Relaxed structures from a DFT study of the aqueous equilibrium [In(C5H7O2)(H2O)4]²⁺ + C5H7O2⁻ ⇌ [In(C5H7O2)2(H2O)2]⁺ + 2 H2O; ligand, in any protonation state: acetylacetonate

They can include metastable forms and fragments. Learned potentials proposed many of the starting structures.

A dissolved species (10 C, 18 H, 1 In and 6 O atoms, charge +1, singlet), relaxed in B3LYP-D4 in a continuum of water:
35
pbc="F F F"
In 0.044 -0.005 -0.004
C 2.493 -1.754 3.247
C 1.272 -1.267 2.52
O 1.498 -0.776 1.352
C 0.012 -1.373 3.137
C -1.234 -0.967 2.626
C -2.473 -1.166 3.454
O -1.434 -0.42 1.478
H 2.257 -2.166 4.236
H 2.992 -2.524 2.636
H 3.204 -0.919 3.356
H 0.001 -1.818 4.13
H -2.96 -0.19 3.613
H -3.183 -1.793 2.891
H -2.259 -1.632 4.423
C -2.427 1.757 -3.233
C -1.201 1.264 -2.516
O -1.42 0.774 -1.347
C 0.054 1.366 -3.143
C 1.303 0.955 -2.642
C 2.535 1.147 -3.479
O 1.509 0.41 -1.495
H -2.917 2.529 -2.618
H -3.142 0.924 -3.337
H -2.196 2.168 -4.224
H 0.059 1.81 -4.137
H 3.015 0.169 -3.642
H 3.254 1.771 -2.923
H 2.316 1.614 -4.447
O 0.413 2.065 0.869
O -0.181 -2.096 -0.863
H -0.684 -2.705 -0.296
H 0.036 2.791 0.343
H 0.062 2.184 1.769
H -0.617 -2.125 -1.733

A dissolved species (10 C, 20 H, 1 In and 7 O atoms, charge +1, singlet), relaxed in B3LYP-D4 in a continuum of water:
38
pbc="F F F"
In -0.467 -0.696 -0.164
C 0.837 2.769 2.324
C 0.066 1.533 1.952
O 0.456 0.953 0.874
C -0.985 1.099 2.778
C -1.782 -0.049 2.605
C -2.838 -0.375 3.624
O -1.69 -0.878 1.632
H 1.902 2.508 2.442
H 0.773 3.496 1.498
H 0.47 3.231 3.249
H -1.191 1.704 3.661
H -2.648 -1.38 4.035
H -3.821 -0.41 3.125
H -2.871 0.355 4.443
C 0.522 1.438 -4.001
C 0.75 0.539 -2.815
O -0.289 0.296 -2.105
C 2.037 0.031 -2.568
C 2.384 -0.859 -1.537
C 3.799 -1.356 -1.428
O 1.574 -1.314 -0.653
H 0.119 2.402 -3.65
H 1.439 1.612 -4.577
H -0.242 0.986 -4.654
H 2.829 0.33 -3.252
H 4.449 -0.95 -2.214
H 3.801 -2.457 -1.483
H 4.202 -1.081 -0.44
O -1.71 -2.167 -1.333
O -2.374 0.712 -0.514
O 0.007 -2.814 0.827
H -2.056 -2.903 -0.801
H -2.48 -1.767 -1.772
H -2.492 0.896 -1.46
H -3.213 0.333 -0.208
H -0.235 -2.818 1.767
H 0.968 -2.947 0.793

A dissolved species (10 C, 18 H, 1 In and 6 O atoms, charge +1, singlet), relaxed in B3LYP-D4 in a continuum of water:
35
pbc="F F F"
In -0.223 -0.048 -0.797
C 1.219 -3.203 1.984
C 1.248 -2.205 0.861
O 0.148 -1.569 0.671
C 2.431 -2.035 0.117
C 2.65 -1.153 -0.955
C 3.995 -1.124 -1.625
O 1.786 -0.333 -1.445
H 0.97 -2.68 2.922
H 2.174 -3.731 2.102
H 0.414 -3.933 1.799
H 3.275 -2.659 0.406
H 4.41 -0.105 -1.555
H 3.868 -1.347 -2.697
H 4.7 -1.838 -1.183
C -0.094 3.451 1.94
C -0.673 2.322 1.136
O 0.184 1.634 0.469
C -2.063 2.096 1.16
C -2.782 1.098 0.481
C -4.274 1.022 0.642
O -2.279 0.203 -0.297
H 0.444 4.135 1.264
H 0.649 3.045 2.647
H -0.859 4.009 2.493
H -2.649 2.774 1.779
H -4.664 1.801 1.308
H -4.749 1.112 -0.349
H -4.543 0.029 1.039
O -0.954 -1.652 -2.213
O -0.369 1.399 -2.529
H -1.673 -1.379 -2.808
H -0.253 -2.002 -2.79
H -0.246 0.996 -3.406
H -1.218 1.87 -2.572

A dissolved species (10 C, 18 H, 1 In and 6 O atoms, charge +1, singlet), relaxed in B3LYP-D4 in a continuum of water:
35
pbc="F F F"
In 0.493 -0.402 0.469
C 1.872 3.568 1.872
C 0.915 2.47 1.502
O 1.473 1.394 1.065
C -0.467 2.678 1.649
C -1.509 1.779 1.351
C -2.934 2.202 1.57
O -1.359 0.588 0.891
H 1.358 4.465 2.24
H 2.565 3.197 2.644
H 2.48 3.828 0.99
H -0.768 3.651 2.034
H -3.014 3.22 1.97
H -3.478 2.139 0.613
H -3.417 1.493 2.263
C -1.184 -4.109 -1.282
C -0.595 -2.728 -1.234
O -0.357 -2.285 -0.048
C -0.352 -2.037 -2.434
C 0.187 -0.746 -2.588
C 0.363 -0.178 -3.968
O 0.559 0.027 -1.631
H -1.375 -4.449 -2.307
H -2.126 -4.119 -0.709
H -0.496 -4.811 -0.783
H -0.615 -2.561 -3.352
H 0.028 -0.868 -4.752
H -0.201 0.766 -4.042
H 1.426 0.069 -4.122
O 2.582 -1.255 0.309
O 0.46 -1.17 2.597
H 3.13 -1.141 1.105
H 2.593 -2.208 0.116
H 1.009 -1.957 2.756
H 0.754 -0.509 3.246

A dissolved species with 12 outer waters (10 C, 42 H, 1 In and 18 O atoms, charge +1, singlet), relaxed in B3LYP-D4 in a continuum of water:
71
pbc="F F F"
In 0.34 0.888 -0.934
C 1.674 4.795 0.759
C 0.726 3.73 0.289
O 1.284 2.629 -0.074
C -0.657 3.982 0.291
C -1.695 3.084 -0.02
C -3.122 3.513 0.163
O -1.532 1.879 -0.438
H 1.159 5.72 1.045
H 2.243 4.41 1.622
H 2.403 5.007 -0.039
H -0.964 4.972 0.624
H -3.211 4.576 0.417
H -3.69 3.297 -0.755
H -3.57 2.91 0.97
C -1.911 -2.062 -3.388
C -1.15 -0.808 -3.07
O -0.627 -0.773 -1.89
C -1.042 0.206 -4.032
C -0.32 1.414 -3.926
C -0.274 2.348 -5.104
O 0.328 1.804 -2.893
H -2.384 -2.024 -4.377
H -2.676 -2.228 -2.613
H -1.221 -2.921 -3.348
H -1.546 0.025 -4.98
H -0.851 1.976 -5.959
H -0.661 3.333 -4.796
H 0.776 2.493 -5.404
O 2.335 0.045 -1.258
O 0.106 -0.067 1.01
H 2.941 0.316 -0.52
H 2.406 -0.948 -1.397
H 0.731 -0.795 1.235
H 0.029 0.553 1.795
O -0.217 -3.057 -0.416
H -1.027 -3.064 0.146
H -0.363 -2.266 -0.986
O -0.35 1.577 3.01
H -1.265 1.227 3.192
H 0.153 1.414 3.822
O 4.491 -3.845 -0.361
H 4.084 -4.149 0.487
H 5.206 -3.247 -0.095
O -1.914 -2.116 3.792
H -2.083 -2.4 2.865
H -0.935 -2.025 3.858
O 3.107 -4.622 1.909
H 3.582 -4.55 2.751
H 2.52 -3.835 1.877
O 3.615 1.352 0.726
H 3.5 0.994 1.62
H 2.87 1.982 0.605
O -2.486 -2.643 1.101
H -3.253 -3.214 0.945
H -2.769 -1.738 0.821
O 2.532 -2.543 -1.771
H 3.248 -3.001 -1.262
H 1.713 -2.99 -1.503
O -2.8 0.456 3.261
H -2.52 -0.45 3.541
H -3.041 0.339 2.315
O 0.86 -1.781 3.982
H 0.977 -0.825 4.094
H 1.204 -1.966 3.083
O -3.248 -0.049 0.522
H -4.135 0.081 0.156
H -2.678 0.628 0.086
O 1.648 -2.295 1.338
H 2.411 -2.009 0.811
H 0.989 -2.654 0.674

A dissolved species with 12 outer waters (10 C, 44 H, 1 In and 19 O atoms, charge +1, singlet), relaxed in B3LYP-D4 in a continuum of water:
74
pbc="F F F"
In 0.567 0.269 0.639
C 1.893 4.317 1.914
C 1.1 3.041 1.97
O 1.535 2.098 1.218
C -0.019 2.958 2.818
C -0.829 1.83 3.034
C -1.964 1.915 4.017
O -0.68 0.697 2.45
H 2.937 4.104 2.198
H 1.908 4.684 0.875
H 1.486 5.094 2.573
H -0.264 3.851 3.391
H -1.861 1.114 4.767
H -2.913 1.739 3.485
H -2.006 2.887 4.523
C 1.726 2.308 -3.206
C 1.926 1.405 -2.021
O 0.862 0.929 -1.489
C 3.227 1.11 -1.575
C 3.527 0.178 -0.571
C 4.957 -0.176 -0.274
O 2.641 -0.444 0.125
H 1.109 3.168 -2.898
H 2.675 2.666 -3.624
H 1.162 1.769 -3.983
H 4.06 1.579 -2.096
H 5.664 0.356 -0.923
H 5.092 -1.263 -0.394
H 5.173 0.061 0.78
O -0.416 -1.457 -0.208
O -1.387 1.382 -0.047
O 1.312 -1.129 2.302
H -0.263 -2.382 0.12
H -1.322 -1.392 -0.642
H -1.509 1.345 -1.013
H -2.223 1.005 0.326
H 0.675 -1.85 2.585
H 2.113 -1.582 1.994
O -0.408 -3.062 2.95
H -1.245 -2.546 2.89
H -0.337 -3.541 2.097
O -2.718 -1.242 -1.431
H -3.296 -0.848 -0.742
H -3.064 -2.142 -1.657
O 0.18 -4.014 0.419
H 1.129 -3.849 0.208
H -0.195 -4.406 -0.401
O -1.446 0.693 -2.95
H -0.546 0.669 -2.551
H -1.941 -0.048 -2.534
O -2.5 -1.246 2.781
H -1.821 -0.519 2.762
H -2.942 -1.166 3.64
O -3.684 0.127 0.74
H -4.496 0.6 0.977
H -3.427 -0.407 1.532
O -0.973 4.183 -0.575
H -1.331 3.991 -1.47
H -1.045 3.319 -0.128
O 0.986 -2.471 -2.566
H 0.508 -1.876 -1.958
H 1.717 -2.8 -2.001
O -0.729 -4.581 -2.155
H -0.114 -3.857 -2.441
H -0.474 -5.365 -2.666
O -3.354 -3.774 -2.167
H -2.432 -4.131 -2.181
H -3.815 -4.296 -1.493
O -1.995 3.4 -3.084
H -2.95 3.55 -3.148
H -1.891 2.419 -3.048
O 2.669 -3.163 -0.392
H 3.544 -3.562 -0.279
H 2.762 -2.222 -0.119
